Calculated properties

reaction Al(N(CH3)2)(CH3)* → Al(CH3)* + N(CH3)2* on Mo(110) by harmonic transition-state theory on RPBE//rev-vdW-DF2 -> log10 of the rate constant of the forward reaction in s⁻¹ at 200 °C 9.5, log10 of the rate constant of the forward reaction in s⁻¹ at 300 °C 10.0, log10 of the rate constant of the forward reaction in s⁻¹ at 400 °C 10.4, common logarithm of the rate constant of the back reaction in s⁻¹ per site, at 300 °C and unit coverages 7.7
a-AlOF, ligand transfer F* + Si(CH3)4 → CH3* + SiF(CH3)3, which hands CH3 to a top Al atom (originally bonded to 4 F and 2 O), 1.39 nm² supercell by rev-vdW-DF2//r2SCAN+rVV10 (remark: r2SCAN+rVV10 missed its lab check on barriers; one site of one small amorphous model; the starting site has a lower form) -> E_a from the adsorbed state 1.98 eV, transition state energy with respect to the separated reactants 1.50 eV, transition-state energy relative to the adsorbed products 0.94 eV, effective barrier including desorption, defined as the largest rise from any state to a later state 1.98 eV
cubic CoAl (Pm-3m), point defect Cl_i, most favorable position, Cl surrounded by 4 Co and 2 Al atoms, with respect to Cl in gaseous Cl2 by RPBE on rescaled r2SCAN geometries (remark: not checked against measurements; run without spin, though r2SCAN would give the crystal moments; the small cell strains the interstitial, raising its energy) -> dissolution energy neglecting zero-point vibrations 7.03 eV, solution energy with zero-point vibrational energy (ZPVE) evaluated at the r2SCAN level 7.09 eV
ZnMe2 adsorbed on Si(100)-(2×1), with one Cl on each dimer atom, intact molecule, surface coverage 0.85 nm^-2 by r2SCAN+rVV10 (remark: not checked against measurements; at best metastable, as a reacted form is lower in r2SCAN+rVV10) -> electronic adsorption energy ΔE_ads, exothermic negative -0.30 eV